First-principles data

With binary-encounter-Bethe (BEB) theory on Hartree-Fock orbitals with an ωB97M-V threshold, we obtain for gaseous BCpCl2 (name: dichloro(cyclopentadienyl)borane) (remark: this method missed its lab check) a peak electron-impact TICS of 18.1 Å².
With binary-encounter-Bethe (BEB) theory on Hartree-Fock orbitals with an ωB97M-V threshold, we obtain for gaseous InMe2(NEt2) (name: (diethylamido)dimethylindium) (remark: this method missed its lab check) a peak electron-impact TICS of 23.4 Å².
Calculations on gaseous Al(NH3) (name: amminealuminium) with binary-encounter-Bethe (BEB) theory on Hartree-Fock orbitals with an ωB97M-V threshold (remark: this method missed its lab check; a structure keeps a stray imaginary mode) yield a peak electron-impact TICS of 9.46 Å².
With binary-encounter-Bethe (BEB) theory on G0W0 levels//ωB97X-D3(BJ), we obtain for gaseous ScCl2(OEt) (name: dichloro(ethoxo)scandium) (remark: not checked against measurements) a peak electron-impact TICS of 17.9 Å² and an E(σ_max) for electron-impact ionization of 74 eV.
Calculations on gaseous AlH2(OSiH3) (name: dihydrido(siloxo)aluminium) with binary-encounter-Bethe (BEB) theory on G0W0 levels//ωB97X-D3(BJ) (remark: this method missed its lab check) yield a peak electron-impact TICS of 9.47 Å².
Calculations on gaseous CrOBr2 (name: dibromooxochromium) with binary-encounter-Bethe (BEB) theory on G0W0 levels//ωB97X-D3(BJ) (remark: not checked against measurements) yield a peak electron-impact TICS of 12.8 Å² and an E(σ_max) for electron-impact ionization of 72 eV.
With binary-encounter-Bethe (BEB) theory on G0W0 levels//ωB97X-D3(BJ), we obtain for gaseous ZnCl2(OMe2) (name: dichloro(dimethyl ether)zinc) (remark: this method missed its lab check) a peak electron-impact TICS of 16.6 Å².
Calculations on gaseous SiH(NSi2H6) (name: (disilylamido)hydridosilicon) with binary-encounter-Bethe (BEB) theory on Hartree-Fock orbitals with an ωB97M-V threshold (remark: this method missed its lab check) yield a peak electron-impact TICS of 13.6 Å².